At the the bands' velocities (r2SCAN, with PBEsol's spin-orbit correction) level, D03 TaW₃ (spin-orbit: if heavy) shows an ω_p (r2SCAN + SOC correction, if any) of 6.60 eV.
At the r2SCAN+U level, AgCuO2 [C2/m] shows a crystallographic density D_x of 7.08 g/cm3 and a density of states at the Fermi level of 0.13 per eV per atom.
At the phonons at Γ and the response to a field (r2SCAN+rVV10) level, Ge1 Se2 Sn1 [R3m] (temperature: 300, bands: hse06, carriers: holes, doping: 19) shows a total (electronic + ionic) dielectric constant passed to AMSET of 100.0 and an effective energy of the polar optical phonons of 20 meV.
According to r2SCAN+U, F4 Fe1 V1 [Cmmm] has a bulk modulus K of 109 GPa.
According to r2SCAN+rVV10, Ac2 Pb1 Se1 [Cmcm] has a formation enthalpy of -1.41 eV/atom.
At the r2SCAN, harmonic level, Cu1 K1 S2 [Cmcm] (element: Cu) shows a r2SCAN rms vibrational amplitude of Cu per Cartesian direction at 298 K of 0.144 angstrom.
According to r2SCAN+U, Cu2 Gd2 La1 O10 Sm1 Ti1 [P2₁] has a formation enthalpy of -3.05 eV/atom.
According to r2SCAN+rVV10, a (110)-oriented surface of Bi1 Nd1 Te1 [P4/nmm] has a specific surface energy of 0.72 J/m^2.
At the G0W0 from r2SCAN level, Y2Ge2O7 [C2/m] (gap: G0W0) shows a calculated lowest direct QP bandgap (G0W0, before subtracting the exciton binding energy) of 6.81 eV.
According to perturbation theory (r2SCAN), Te2 Tl1 Y1 [R-3m] (temperature: 600, bands: hse06, carriers: holes, doping: 19) has an electronic dielectric constant supplied to AMSET of 8.9.
At the Boltzmann equation in r2SCAN+rVV10, with Al's mass set to 52 level, Al1 H2 O4 V1 [C2/m] (temperature: 300, mass of: Al, mass: 52.0) shows a r²SCAN BTE mode-averaged phonon linewidth normalized by frequency at 300 K with mass substitution on one element of 0.77 %, a share of κ_lat due to interband phonon tunnelling at 300 K (r2SCAN, Boltzmann equation, mass substitution on one element) of 0.48 %, a Γ_4ph/Γ_total of heat-carrying phonons at 300 K (r2SCAN, BTE, mass of one element changed) of 3.5 % and a κ-weighted median phonon MFP at 300 K with mass substitution on one element (Boltzmann transport, r2SCAN meta-GGA) of 90.7 nm.
According to r2SCAN, Ga2BiSb2 [P3m1] has a crystallographic density D_x of 6.44 g/cm3, a cohesive energy of 2.77 eV/atom and a density of states at the Fermi level of 0.10 per eV per atom.
According to G0W0 from r2SCAN (with r2SCAN's spin-orbit coupling added), Ag1 Al4 Cs3 O8 [Pca2₁] has a calculated lowest direct G₀W₀ quasiparticle gap including SOC of 4.79 eV and a calculated minimum direct gap minus fundamental gap from G0W0 with spin-orbit coupling of 0.02 eV.
According to r2SCAN, Al20 N19 Sc1 [P3m1] has a formation enthalpy of -1.53 eV/atom.
According to r2SCAN, Ca1 O6 Si1 Te1 [P-31c] has a modulus of rigidity (G) of 71 GPa and a modulus of elasticity in tension of 181 GPa.
At the r2SCAN+rVV10 level, a (100)-oriented surface of Ba1 Cu1 F1 Sb1 [P4/nmm] shows a work function of 3.50 eV.